Ti4ZnCoN2 (space group Amm2); HSE06; density of states within about 0.4 eV of the Fermi level 0.413 states/eV per atom; highest zone-centre vibration of the computed cell 626.1 cm⁻¹
Pt2AlGaGe2 (space group P-4m2, tetragonal); r2SCAN+SOC (remark: doubtful); density of states within about 0.4 eV of the Fermi level 0.342 states/eV per atom
Cu2HgSnSe2STe (space group Cm, monoclinic); PBEsol; density of states within about 0.4 eV of the Fermi level 0.153 states/eV per atom; shear modulus (Hill average) 21.33 GPa; Young's modulus (Hill average) 57.40 GPa; highest zone-centre vibration of the computed cell 301.7 cm⁻¹; energy of mixing from Cu2HgSnSe3Te and Cu2HgSnS3Te in the Cm structure -4.596 meV/atom; Poisson's ratio (Hill average) 0.345
Ta2ZrSi3C6 (space group P3m1); r2SCAN-L; density of states within about 0.4 eV of the Fermi level 0.308 states/eV per atom
ordered Pd3Te0.5Se1.5 (space group R3, rhombohedral); PBEsol; density of states within about 0.4 eV of the Fermi level 0.369 states/eV per atom; shear modulus (Hill average) 33.87 GPa; Young's modulus (Hill average) 91.62 GPa; highest zone-centre vibration of the computed cell 219.9 cm⁻¹; energy of mixing from Pd3Te2 and Pd3Se2 in the R32 structure 2.719 meV/atom; Poisson's ratio (Hill average) 0.352
ordered NbMo2.5W0.5 (space group I4/mmm, tetragonal); LDA; density of states within about 0.4 eV of the Fermi level 0.532 states/eV per atom
ordered Ir3Si0.5Ge0.5 (space group I-42m, tetragonal); rSCAN; density of states within about 0.4 eV of the Fermi level 0.569 states/eV per atom; energy of mixing from Ir3Si and Ir3Ge in the I4/mcm structure 2.365 meV/atom
KRb3In4Pb2Sn2 (space group I4mm, tetragonal); PBEsol (remark: doubtful); density of states within about 0.4 eV of the Fermi level 0.268 states/eV per atom